Computed values

LDA run on InAl8 in No. 139 finished: density of states within about 0.2 eV of the Fermi level = 0.428 states/eV per atom
r2SCAN+rVV10 run on Nb3Al2C in P4132, Re substituting for Nb, 1 in 12 finished: substitution energy = 1.10 eV
r2SCAN run on Ti6TaIn5 in Cmmm finished: density of states within about 0.4 eV of the Fermi level = 0.865 states/eV per atom
HSE06 run on HgZn2Se2Te in No. 156, (11-20)-oriented surface, 4.2 Å slab finished: mean distance to the nearest neighbour = 2.460 Å, distance between the film's outermost nuclei = 2.766 Å, shortest distance between two atoms = 2.387 Å